an O vacancy with 2 N in place of 2 O beside it near the interface of amorphous Al2O3 on β-Ga2O3(-201), 1.1 Å into the β-Ga2O3 from interface 1
functional: HISS
remark: one site in one model; a metastable level in HSE06; the same calculation in HSE06 missed its lab check
Fermi-level position of the 0/-1 charge-state crossover above the β-Ga₂O₃ VBM: 4.08 eV
Fermi-level position of the -1/-2 charge-state crossover above the β-Ga₂O₃ VBM: 3.92 eV

V_O–NH complex near the a-SiO₂/β-Ga₂O₃(2̄01) interface, 1.0 Å inside β-phase Ga₂O₃ from interface #1
functional: TASK
remark: one site in one model; a metastable level in HSE06; the passivant doesn't stay bonded at the defect; includes a wider rearrangement of the stack; an unsure charge correction; the same calculation in HSE06 missed its lab check
Fermi-level position of the +6/+5 charge-state crossover above the β-Ga₂O₃ VBM: 1.23 eV
Fermi-level position of the +5/+4 charge-state crossover above the β-Ga₂O₃ VBM: 2.34 eV